Q: What does HSE03 give for Sn substituting for Se in 1T-VSe2 (P-3m1) (1 in 18) (remark: doubtful)?
A: The cell spin magnetic moment is 4.923 μ_B and the maximum local spin moment is 1.685 μ_B.